Calculated properties

r2SCAN+rVV10 predicts that Co_Mo defect in a free-standing 2H-MoTe₂ monolayer (remark: a lower bound, as the guest's own compounds aren't counted; not checked against measurements) has a formation energy when neutral (Mo-rich, with Co from hcp Co) of 2.11 eV and a formation energy when neutral (Te-rich, with Co from hcp Co) of 1.44 eV.